[PBEsol] AlGaS3 [P-1], neutral S self-interstitial, 30 atoms per supercell, pure elements as reference: defect formation enthalpy ΔHf = 1.57 eV
[SevenNet-0 (machine-learned potential)] Ir4ScSr [F-43m], neutral Sr-site vacancy, 24 atoms per supercell, pure elements as reference: defect formation enthalpy ΔHf = 2.50 eV